Q: What does r2SCAN+rVV10 give for the band of the in-plane vibration of H bonded to three Mo (mixed with the up-and-down vibration of H bonded to three Mo; 4 modes per cell) at the reacting site after the step H2 → H* + H* (H2 dissociates at a bond to H) on clean Mo(110) (in-plane cell area of 1.1 nm²) (remark: not checked against measurements; the product may have lower forms)?
A: The IR band intensity per simulation cell (electric field along the surface normal) is 0.8 km/mol.